Within r²SCAN+rVV10, cubic ZrN(100) deposited on cubic Yb(111) is found to have an ideal work of separation (W_sep) of 1.71 J/m² and a shortest distance across the interface of 2.46 Å.
Within r²SCAN+rVV10, monolayer WSi2N4 on ZrSiS is found to have a rigid work of separation of 0.313 J/m², a vertical distance between the monolayer and the surface of 3.267 Å, a WF of the contact of 4.841 eV and a change in vacuum level upon adsorption of the 2D material of -0.086 eV.
Within r²SCAN+rVV10, P63/mmc Ti2AlN(0001) on I-42d ZnSnSb2(110) (remark: this method failed a lab check: work of separation) is found to have an ideal work of separation (W_sep) of 2.78 J/m².
Within r²SCAN+rVV10 with HSE06 band edges, the zinc blende-type BN(110)/In(101) interface is found to have an n-type SBH of 2.09 eV.
Within r²SCAN+rVV10, the NaTaO3(010)/Ni(111) interface is found to have an interface distance d_int of 2.17 Å.
Within r²SCAN with HSE06 band edges, the c-BN(110)/Ti3Cu4 interface (remark: this method failed its lab check) is found to have an n-type SBH of 3.16 eV and a p-type SBH of 2.62 eV.
the Si(110)/ScSi interface, with segregated La was studied in r²SCAN with HSE06 band edges (remark: this method failed its lab check), where its n-type SBH equals 0.43 eV and its p-type SBH equals 0.69 eV.
the Zr0.6Ti0.4O1.22N0.52–GaN interface was studied in r²SCAN with hybrid band edges (remark: a learned potential made the glass; this method failed a lab check: barrier for electrons), where its conduction band offset (barrier for electrons) equals 0.39 eV.
IrNb deposited on Al2O3 was studied in r2SCAN (remark: a learned potential made the glass; this method failed a lab check: effective work function on HfO₂), where its effective work function equals 4.086 eV.
Within r²SCAN+rVV10 with HSE06 band edges, rhombohedral Mo3Te4(10-11)/orthorhombic AlGaN2(010) [wurtzite (10-10)] (remark: this method failed a lab check: a barrier's change between two metals on one substrate) is found to have an n-type SBH of 2.63 eV and a p-type SBH of 1.76 eV.
Within r²SCAN+rVV10 with HSE06 band edges, HfN(100)/1L-SnO (remark: this method failed a lab check: a barrier's change between two contacts, against spectra) is found to have an n-type SBH of 1.334 eV and a p-type SBH of 2.654 eV.
SiGe (59.375% Ge)/Si, (001) orientation, at the in-plane lattice constant of Ge was studied in HSE06 + SOC, where its conduction band step from Si0.40625Ge0.59375 to Si equals -0.527 eV, its valence band step from Si to Si0.40625Ge0.59375 equals 0.285 eV, its calculated bandgap of Si0.40625Ge0.59375 equals 0.710 eV and its calculated bandgap of Si equals 0.469 eV.
Within r2SCAN, crystalline Mo3AlC4 on amorphous Al2O3 with 2 O/nm² between them (remark: a learned potential made the glass) is found to have a work function of the separated electrode of 4.820 eV and an unrelaxed work of adhesion of 2.261 J/m².
Within r²SCAN+rVV10 with HSE06 band edges, R-3c LaAlO3(11-20) on P-4m2 AlInAs2(100) [zincblende (110)] is found to have a valence band step from AlInAs2 to LaAlO3 of -3.45 eV and a conduction band step from AlInAs2 to LaAlO3 of 0.39 eV.
Within r²SCAN with HSE06 band edges, the diamond(001)/Mg interface (remark: this method failed its lab check) is found to have an n-type SBH of 4.32 eV and a p-type SBH of 0.98 eV. Experimentally, Mg on C (diamond) has a Schottky barrier for holes of 0.94 eV ((001) face, hydrogen-terminated surface, I-V).
Within r2SCAN, K on AlP(110) is found to have an interfacial energy σ of 0.38 J/m².
Within r²SCAN+rVV10 with HSE06 band edges, tetragonal MoSi2(001)/tetragonal K2PtCl4(111) (remark: this method failed a lab check: a barrier's change between two metals on one substrate) is found to have an n-type SBH of 0.72 eV and a p-type SBH of 2.35 eV.
Within r²SCAN with HSE06 band edges, LaSi2 on ZnTe(110) (remark: this method failed a lab check: a barrier's change between two contacts on one III–V crystal; this method failed a lab check: a barrier's change between two nitrides or other such compounds on Si or Ge) is found to have an n-type SBH of 1.15 eV and a p-type SBH of 0.81 eV.
Within r²SCAN+rVV10 with HSE06 band edges, the cubic Tl2PtCl6(100)/HfO2(001) (Pbca) heterojunction is found to have a valence band step from HfO2 to Tl2PtCl6 of 1.30 eV and a conduction band step from HfO2 to Tl2PtCl6 of -2.15 eV.
Within r²SCAN+rVV10, CuAu(101) on Ta3N5(011) (pseudobrookite structure) (remark: this method failed its lab check) is found to have a separation work of 1.34 J/m², a metal–substrate work of adhesion Wa (not exceeding 2σ_metal) of 1.34 J/m² and a contact angle θ of 93 °.
Within r²SCAN+rVV10 with HSE06 band edges, the cubic CoO(100)/tetragonal GeO2(110) heterojunction is found to have a valence band step from GeO2 to CoO of 2.39 eV and a conduction band step from GeO2 to CoO of 2.25 eV.
the MgO(110)/Al(001) interface was studied in r²SCAN+rVV10 with HSE06 band edges, where its n-type SBH equals 2.19 eV.
Within r2SCAN, the BP(110)/C49-TiSi2 interface is found to have an interfacial energy σ of 1.73 J/m².
Within HSE06 + SOC, In0.375Ga0.625P0.5Sb0.5/ZnMgSe (6.25% Zn), (110) orientation, at the in-plane lattice constant of InP is found to have a valence band step from Zn0.0625Mg0.9375Se to In0.375Ga0.625P0.5Sb0.5 of 2.144 eV, a calculated bandgap of In0.375Ga0.625P0.5Sb0.5 of 0.885 eV and a calculated bandgap of Zn0.0625Mg0.9375Se of 3.410 eV.